DFT results

Q: What does DFT-r2SCAN give for monoclinic Mg3Zr2TiN6 [C2/m, no. 12] (remark: has imaginary modes)?
A: The high-frequency dielectric constant is 8.45, the index of refraction (n) is 2.91, the double refraction is 0.541, the normal-incidence reflectivity from ε_∞ is 0.238, the electronic contribution to the polarizability is 22.3 Å³ per formula unit and the wavenumber of the highest-lying longitudinal polar phonon is 705 1/cm.

Q: What does DFT-HSE06 give for orthorhombic AlOCl [Pmmn, no. 59]?
A: The high-frequency dielectric constant is 2.91, the index of refraction (n) is 1.71, the double refraction is 0.127, the normal-incidence reflectivity from ε_∞ is 0.068 and the electronic contribution to the polarizability is 4.11 Å³ per formula unit.

Q: What does r2SCAN and HSE06 give for hexagonal GdCl3 [P63/m, no. 176]?
A: The high-frequency dielectric constant is 3.54, the ε_0 − ε_∞ is 5.65, the index of refraction (n) is 1.88, the double refraction is 0.083, the normal-incidence reflectivity from ε_∞ is 0.094 and the electronic contribution to the polarizability is 10.8 Å³ per formula unit.

Q: What does DFT-HSE06 give for tetragonal Na5Gd4Si4O16F [I-4, no. 82]?
A: The high-frequency dielectric constant is 2.92, the index of refraction (n) is 1.71, the double refraction is 0.010, the normal-incidence reflectivity from ε_∞ is 0.069 and the electronic contribution to the polarizability is 34.7 Å³ per formula unit.